Calculated properties

1. shorted thin-film capacitor of wurtzite-structured AlN(0001) with Ti-terminated TiN(111) as top and bottom electrodes, 8 cation planes thick, rock-salt TiN strained to fit the film, abrupt single-domain model, with 2/3 N added for each outermost cation at its top interface, polarized away from the top interface, planes counted from the interface that the polarization points away from: r²SCAN+rVV10 (remark: not checked against measurements; an electrode reconstructed) out-of-plane polar offset Δz(cation–anion) at cation plane 1 0.59 Å, out-of-plane polar offset Δz(cation–anion) at cation plane 2 0.57 Å, out-of-plane polar offset Δz(cation–anion) at cation plane 3 0.58 Å, out-of-plane polar offset Δz(cation–anion) at cation plane 4 0.58 Å, out-of-plane polar offset Δz(cation–anion) at cation plane 5 0.58 Å, out-of-plane polar offset Δz(cation–anion) at cation plane 6 0.58 Å
2. short-circuited Mo(110)/wurtzite Al0.67Sc0.33N(0001)/Mo(110) capacitor, 8 cation planes thick, ordered alloy with zigzag chains of the rarer cation, bcc Mo strained to fit the film, single domain, with In in place of all the outermost cations at its top interface, polarized away from the top interface, planes counted from the interface that the polarization points away from: r²SCAN+rVV10 (remark: not checked against measurements; an interface reacted) out-of-plane polar offset Δz(cation–anion) at cation plane 1 2.23 Å, out-of-plane polar offset Δz(cation–anion) at cation plane 2 0.48 Å, out-of-plane polar offset Δz(cation–anion) at cation plane 3 0.49 Å, out-of-plane polar offset Δz(cation–anion) at cation plane 4 0.50 Å, out-of-plane polar offset Δz(cation–anion) at cation plane 5 0.50 Å, out-of-plane polar offset Δz(cation–anion) at cation plane 6 0.50 Å